First-principles data

Task: estimate the PBE0-D3(BJ)//ωB97X-D3(BJ) result for the gas-phase dissociative electron attachment e⁻ + GaHEt2 → GaEt2⁻ + H (remark: not checked against measurements).
Answer: thermodynamic threshold (T = 0 K) 2.30 eV

Task: estimate the r2SCAN-D4//ωB97X-D3(BJ) result for the gas-phase dissociative electron attachment e⁻ + Rh(iPr-amd)(CO) → Rh(CO) + iPr-amd⁻ (iPr-amd: N,N'-diisopropylacetamidinato) (remark: not checked against measurements).
Answer: thermodynamic threshold (T = 0 K) 1.58 eV

Q: What does B2GP-PLYP-D3(BJ)//ωB97X-D3(BJ) give for the gas-phase dissociative ionization e⁻ + SiCl3(OSiMe3) → SiCl3⁺ + OSiMe3 + 2 e⁻ (remark: not checked against measurements)?
A: The thermodynamic threshold (T = 0 K) is 13.77 eV.

Q: What does ωB97M-V//ωB97X-D3(BJ) give for the gas-phase ion-pair formation e⁻ + RuCpEt(CO) → RuEt(CO)⁺ (rearranged) + Cp⁻ + e⁻ (remark: not checked against measurements; a ground state's spin is unsure)?
A: The thermodynamic threshold (T = 0 K) is 9.26 eV.

Q: What does PBE0-D3(BJ)//ωB97X-D3(BJ) give for the gas-phase dissociative ionization e⁻ + HfCp2(OH) → HfCp(OH) + Cp⁺ + 2 e⁻ (remark: not checked against measurements)?
A: The thermodynamic threshold (T = 0 K) is 12.61 eV.

Q: What does ωB97M-V//ωB97X-D3(BJ) give for the gas-phase dissociative electron attachment e⁻ + Ir(C5Me5)(C2H4) → Ir(C2H4) + C5Me5⁻ (remark: not checked against measurements)?
A: The thermodynamic threshold (T = 0 K) is 2.77 eV.

Task: estimate the ωB97M-V//ωB97X-D3(BJ) result for the gas-phase ion-pair formation e⁻ + AlCl2(NMe2) → AlCl2⁻ + NMe2⁺ + e⁻ (remark: not checked against measurements; a ground state's spin is unsure; the ion is taken intact, though it has a lower isomer).
Answer: thermodynamic threshold (T = 0 K) 10.44 eV

Task: estimate the B2GP-PLYP-D3(BJ)//ωB97X-D3(BJ) result for the gas-phase dissociative ionization e⁻ + MoPhCl5 → MoPhCl4 + Cl⁺ + 2 e⁻ (remark: not checked against measurements).
Answer: thermodynamic threshold (T = 0 K) 14.31 eV

Q: What does ωB97M-V//ωB97X-D3(BJ) give for the gas-phase dissociative electron attachment e⁻ + MoCpH(CO) → MoCp(CO) + H⁻ (remark: not checked against measurements; a ground state's spin is unsure)?
A: The thermodynamic threshold (T = 0 K) is 1.99 eV.

Q: What does B2GP-PLYP-D3(BJ)//ωB97X-D3(BJ) give for the gas-phase dissociative ionization e⁻ + ZrCl4(PMe3) → ZrCl3(PMe3)⁺ + Cl + 2 e⁻ (remark: not checked against measurements)?
A: The thermodynamic threshold (T = 0 K) is 10.55 eV.

Q: What does B2GP-PLYP-D3(BJ)//ωB97X-D3(BJ) give for the gas-phase dissociative ionization e⁻ + MoCl3(NCMe)2 → MoCl3(NCMe)⁺ + MeCN + 2 e⁻ (NCMe: acetonitrile) (remark: not checked against measurements)?
A: The thermodynamic threshold (T = 0 K) is 7.99 eV.

Task: estimate the r2SCAN-D4//ωB97X-D3(BJ) result for electron-impact ion-pair formation from gas-phase MoFCl2 giving MoCl2⁺ and F⁻ (remark: not checked against measurements).
Answer: thermodynamic threshold (T = 0 K) 10.53 eV

Task: estimate the r2SCAN-D4//ωB97X-D3(BJ) result for the gas-phase dissociative ionization e⁻ + Ru(cod)(CO)2 → Ru(cod)(CO)⁺ + CO + 2 e⁻ (cod: 1,5-cyclooctadiene) (remark: not checked against measurements).
Answer: thermodynamic threshold (T = 0 K) 8.37 eV

Task: estimate the CCSD(T)//ωB97X-D3(BJ) result for the reaction SiH(OH)2(g) + e⁻ → SiH(OH)⁺(g) + OH(g) + 2e⁻ (remark: not checked against measurements).
Answer: thermodynamic threshold (T = 0 K) 12.69 eV

Task: estimate the ωB97M-V//ωB97X-D3(BJ) result for the gas-phase dissociative electron attachment e⁻ + GeMe3(OSiMe3) → GeMe2(OSiMe3) + CH3⁻ (remark: not checked against measurements).
Answer: thermodynamic threshold (T = 0 K) 3.39 eV

Task: estimate the PBE0-D3(BJ)//ωB97X-D3(BJ) result for the gas-phase dissociative electron attachment e⁻ + ZrCpMe → ZrMe⁻ + Cp (remark: not checked against measurements).
Answer: thermodynamic threshold (T = 0 K) 3.92 eV